Computed values

According to DFT (PBEsol), the (010) surface of Sr5CaO6 in C2/m (5.4 Å film) has a surface energy of 1.36 J/m². At the PBEsol+DMFT level, Ti3SiO in Cmcm shows a largest lasting moment of a d shell in the paramagnet of 0.109 μB, a largest instantaneous moment of a d shell of 1.614 μB and a mass enhancement of the quasiparticles of 1.205.